Calculated properties

- OsBaTeO<sub>6</sub> [P312], Ba<sub>i</sub><sup>0</sup>, periodic cell with 27 atoms: DFT-PBEsol total spin moment per cell 4.001 μ_B, max. atomic spin moment m<sub>s</sub> 1.402 μ_B
- LiNbO3-type ZnGeO3 [R3c], Mn substituting for Zn, 1 in 8: DFT-PBEsol (remark: doubtful: the k-mesh, or the interpolation on it, may be too coarse) total spin moment per cell 4.926 μ_B